## SrLaCo (space group Cmcm), (100) surface, 3.9 Å film
PBEsol results
remark: doubtful: a label or description may not fit the structure that was computed
D(E) averaged from about 0.2 eV below to about 0.2 eV above E_F: 1.458 states/eV per atom

## WAs2 (space group C2/m), Cr substituting for W, 1 in 12
r²SCAN results
a: 9.090 angstrom
lattice parameter b: 3.363 angstrom
c: 7.682 angstrom
avg. dopant–NN distance (11 neighbors): 2.823 angstrom
relative change in volume per atom: 0.031 %

## orthorhombic Y2Ge3 (space group Immm), neutral Ge vacancy (9-fold site), 25-atom cell, Y-rich
HSE06 results
remark: doubtful: it includes the strain energy of another functional's geometry
defect formation energy: -0.2 eV

## cubic Rb2ZrBr6(111) surface (space group Fm-3m), 18.4 Å film
r²SCAN+rVV10 results
E_vac − E_VBM: 6.6 eV

## InCrS3, neutral Cr-on-In antisite defect in a sheet, 20-atom cell
r²SCAN+rVV10 results
remark: doubtful
E_vac − E_VBM: 6.5 eV

## monoclinic MgPb2I6 (space group C2/m), 2D slab, 1 layer
r²SCAN+D3(BJ) results
E_f: -1.1 eV/atom

## rhombohedral Co2NiAl5 (space group R-3m), Cu at the Co position, 12.5% Cu
r²SCAN results
a: 2.717 angstrom
c: 51.47 angstrom
avg. dopant–NN distance (12 neighbors): 2.614 angstrom
relative change in volume per atom: -0.161 %

## triclinic In3Al3PAs5 (space group P1), N at the P position, 1 in 4
DD-RSH-CAM results
calculated largest energy gap near the Fermi level: 1.064 eV
calculated ε(lowest unoccupied) − ε(highest occupied): 1.064 eV

## tetragonal ordered Mg0.5Zn0.5Sc(110) surface (space group P4mm), 4.4 Å film
r²SCAN results
work function φ: 3.3 eV

## α-AgGaO2 (space group R-3m), W at the Ga position, 1 in 7
TPSS results
remark: doubtful: the moment doesn't fit the electron count, so bands are partly filled on this k-mesh
calculated largest energy gap near the Fermi level: 0.724 eV
calculated ε(lowest unoccupied) − ε(highest occupied): 0.000 eV
observed: undoped AgGaO2 (α, delafossite, R-3m): band gap = 2.38 eV

## Ba2Sn3O8 (space group C2/m), (110) surface, 17.1 Å film
HSE06 results
calculated direct gap E_g,dir: 3.696 eV

## tetragonal SrAuAs(110) surface (space group I41md), 12.4 Å film
BEEF-vdW results
electron affinity χ: 3.7 eV